Simulation summary

Crystal	Symmetry	Method	Calculated minimum direct band gap [eV]
Zr2N2Se	P63/mmc	HSE06	2.49